{"compound": "NiPd2Si6", "space_group": "P-3m1", "method": "HSE", "calculated electronic band gap [eV]": 0.0}
{"compound": "AlGaNP", "space_group": "P3m1", "system": "+3% uniaxial deformation along [0001]", "method": "MACE-MPA-0+D3(BJ) (machine-learned potential)", "strain energy [meV/atom]": 7.167, "uniaxial stress (tension positive) [GPa]": 5.062}
{"compound": "ordered Cd0.6Zn0.4Se0.4Te0.6", "space_group": "R3m", "system": "biaxial ε_∥ = -1.5%, (0001) plane", "method": "Stillinger-Weber (force field)", "remark": "without LO-TO splitting", "maximum zone-center phonon frequency (no LO-TO splitting) [1/cm]": 297}
{"compound": "PtPd2Mn", "space_group": "P4/mmm", "method": "MS-B86bl", "enthalpy of formation [eV per atom]": -0.4}